formula & space group & case & theory & remark & result \\
\hline
In2Al2NP3 & Pmm2, #25 & neutral indium-on-aluminum antisite defect (In_Al), 32-atom simulation cell, with respect to the elemental phases & r2SCAN meta-GGA & - & defect formation energy 1.25 eV \\
TiNb10 & C2/m & (001) surface, 6.2 Å film & r2SCAN meta-GGA & - & mean distance to the nearest neighbour 2.649 Å; distance between the film's outermost nuclei 4.991 Å; shortest distance between two atoms 2.507 Å \\
Pt4Cu3Al3 (11-20) surface & P3m1, #156 & 4.2 Å thick layer & DFT (PBEsol) & - & work function 4.90 eV \\
CrCo5 (010) surface & Cm, #8 & 7.4 Å thick layer & DFT (PBEsol) & doubtful: the cells may be in different spin or electronic states, so their differences needn't come from the stated change & work function 4.43 eV \\
Sc3Ga & Pm-3m, #221 & neutral interstitial oxygen atom (O_i), 32 atoms per supercell & DFT-LDA & - & density of states within about 0.4 eV of the Fermi level 1.223 states/eV per atom \\
LN-type zinc tin trioxide & - & tantalum atom occupying a zinc lattice site (Ta_Zn), 1 in every 8 substituted & r2SCAN meta-GGA & - & lattice constant a 5.356 Å; lattice constant c 14.26 Å; mean distance from the doped site to its 3 nearest neighbours 1.932 Å; change in volume per atom 4.443 % \\
MgSc3In2 & - & thin film exposing the (110) face, thickness ~8 Å, Al replacing the outermost In atoms & HSE06 hybrid DFT & - & work function 3.86 eV \\
TaNbMnB4 & Imm2 & (010) surface, 4.8 Å film & HSE06 hybrid DFT & doubtful & work function 4.87 eV \\
VMnFeAl & F-43m & Ge substituting for Al, 1 in 8 & PBEsol+DMFT & - & largest lasting moment of a d shell in the paramagnet 0.574 μB; largest instantaneous moment of a d shell 1.960 μB \\
Cu2HgSiS3Te & Cm, #8 & antimony atom occupying a mercury lattice site (Sb_Hg), 1 in every 4 substituted & HSE06 hybrid DFT & - & calculated widest gap near the Fermi level 0.601 eV; calculated gap between filled and empty levels 0.000 eV \\
Ca3PdGa3Ge2 (10-10) surface & P-62m, #189 & 17.9 Å thick layer & MS-PBEl & - & density of states within about 0.2 eV of the Fermi level 0.451 states/eV per atom \\
VSn3SSe7 & Pm, #6 & two-dimensional crystal, 1-layer slab & r²SCAN+D3(BJ) & - & cleavage energy 0.31 J/m2 \\
In2Cu2Sn & C2/c, #15 & - & HSE06 hybrid DFT & doubtful: it includes the strain energy of another functional's geometry & energy of formation 0.03 eV/atom \\
In3Ga2P2As3 & Imm2 & B substituting for Ga (next to 4 As), 1 in 6 & r2SCAN meta-GGA & - & lattice constant a 4.073 Å; lattice constant b 4.085 Å; lattice constant c 29.20 Å; mean distance from the doped site to its 4 nearest neighbours 2.171 Å; change in volume per atom -2.964 % \\
La4Zn3Bi8 & Fmm2, #42 & neutral lanthanum-on-zinc antisite defect (La_Zn) (site 1 of 2), 30-atom simulation cell, with respect to the elemental phases & rev-vdW-DF2 & doubtful: it includes the strain energy of another functional's geometry & defect formation energy 1.18 eV \\
PtAg3 & Pm-3m & Al substituting for Ag, 1 in 24 & TM & doubtful: it includes the strain energy of another functional's geometry & substitution energy -1.63 eV \\
BeAl2SiN4 & I-42m & Pb substituting for Al, 1 in 16 & r2SCAN meta-GGA & - & calculated widest gap near the Fermi level 2.855 eV; calculated gap between filled and empty levels 0.603 eV \\
Al6C3N2 & R-3m, #166 & manganese atom occupying an aluminum lattice site (Mn_Al) (next to 1 C and 3 N), 1 in every 24 substituted & DFT-LDA & - & calculated gap between filled and empty levels 0.000 eV \\
In2Ga2P3As & P3m1, #156 & - & r²SCAN+D3(BJ) & - & calculated widest gap near the Fermi level 0.644 eV; calculated gap between filled and empty levels 0.644 eV \\
Ti2Nb8Ge3Si3 & P1 & neutral Ti-on-Si antisite (site 1 of 2), 32-atom cell, from the pure elements & OFR2 & doubtful: it includes the strain energy of another functional's geometry & defect formation energy 2.32 eV \\
BaTa6O16 & Amm2 & Ru substituting for Ta (site 4 of 4), 16.7% Ru & PBEsol+DMFT & - & largest lasting moment of a d shell in the paramagnet 1.588 μB; largest instantaneous moment of a d shell 2.153 μB \\
Sc4Zn & I4/mmm & (101) surface, 9.6 Å film & DFT (PBEsol) & - & density of states within about 0.2 eV of the Fermi level 1.552 states/eV per atom \\
K2Sb2SeTe3 & P1, #1 & neutral selenium-on-tellurium antisite defect (Se_Te) (site 2 of 3), 32-atom simulation cell, with respect to the elemental phases & DFT-LDA & - & defect formation energy -0.38 eV \\
Y3Sn7 & Cmmm, #65 & neutral vacancy on the tin sublattice (V_Sn) (site 2 of 4), 30-atom simulation cell, Y-rich chemical potentials & r2SCAN meta-GGA & - & defect formation energy 0.68 eV \\